Computed values

GGA-PBE gives the (11-20) facet of C3 Hf1 V1 W1 [P3m1, No. 156] (4.7 Å thick layer) a γ_surf of 3.0 J m-2.
optB88-vdW predicts that Mo1 P4 Ta2 W1 [Cm, No. 8] (remark: doubtful: it includes the strain energy of another functional's geometry) has an E_f of -0.7 eV atom⁻¹.